Computed values

According to HSE06 hybrid DFT, the IrNiO₄(001) surface (space group P2/c, No. 13) (7.5 Å film) has a maximum atom-resolved spin moment of 1.614 Bohr magnetons.